Computed values

Task: estimate the rev-vdW-DF2 result for C₂H₆(ads) → 2 CH₃(ads) on RhAl(110) with Al/Rh termination.
Answer: breaking C–C bond length in the transition state 1.93 angstrom, abs(ν_imag) at the TS, rigid slab 563 cm^-1, net QTAIM charge on the adsorbate in the transition state -0.12 e and zero-point energy correction to the forward activation energy -0.15 eV

Q: What does rev-vdW-DF2 give for the dissociation step *CCO → *CO + *C on the (110) facet of Mo?
A: The breaking C–C bond length in the transition state is 1.78 angstrom, the abs(ν_imag) at the TS, rigid slab is 389 cm^-1, the net QTAIM charge on the adsorbate in the transition state is -1.27 e and the zero-point energy correction to the forward activation energy is -0.04 eV.

Q: What does rev-vdW-DF2 give for the reaction CH3C(O)NC* → CH3* + CNCO* on Co(0001)?
A: The breaking C–C bond length in the transition state is 1.97 angstrom, the abs(ν_imag) at the TS, rigid slab is 378 cm^-1, the net QTAIM charge on the adsorbate in the transition state is -1.19 e and the zero-point energy correction to the forward activation energy is -0.13 eV.

Task: estimate the rev-vdW-DF2 result for the surface reaction CHCC(ad) → CH(ad) + C2(ad) on Si-terminated CoSi₂(111) after deposition of 16.1 Si atoms/nm² (1.12 nm² cell) (remark: the barrier may be too high, as the path starts above the reactants' lowest state; the surface itself rearranges).
Answer: breaking C–C bond length in the transition state 1.99 angstrom, abs(ν_imag) at the TS, rigid slab 382 cm^-1, net QTAIM charge on the adsorbate in the transition state -4.03 e and zero-point energy correction to the forward activation energy -0.07 eV

Task: estimate the rev-vdW-DF2 result for NCCHO* → HCO* + CN* on Cu(111).
Answer: breaking C–C bond length in the transition state 1.92 angstrom, abs(ν_imag) at the TS, rigid slab 402 cm^-1, net QTAIM charge on the adsorbate in the transition state -0.87 e and zero-point energy correction to the forward activation energy -0.06 eV

Task: estimate the rev-vdW-DF2 result for CCHCHCO* → CHCHC* + CO* on Ru(101̄1).
Answer: breaking C–C bond length in the transition state 1.80 angstrom, abs(ν_imag) at the TS, rigid slab 439 cm^-1, net QTAIM charge on the adsorbate in the transition state -1.18 e and zero-point energy correction to the forward activation energy -0.10 eV

Task: estimate the rev-vdW-DF2 result for the CH₂CCHCCH* fragmentation step giving CH₂CCHC* + CH* on a NiSi(111) slab with an Ni/Si mixed termination (remark: the saddle has no imaginary mode on a rigid slab; a much lower path may exist).
Answer: breaking C–C bond length in the transition state 2.54 angstrom, net QTAIM charge on the adsorbate in the transition state -3.65 e and zero-point energy correction to the forward activation energy -0.08 eV

Task: estimate the rev-vdW-DF2 result for the CH₂CO* → CH₂* + CO* step on Si-terminated RhSi(011), MnP prototype, with b < a < c.
Answer: breaking C–C bond length in the transition state 1.77 angstrom, abs(ν_imag) at the TS, rigid slab 231 cm^-1, net QTAIM charge on the adsorbate in the transition state -0.73 e and zero-point energy correction to the forward activation energy -0.05 eV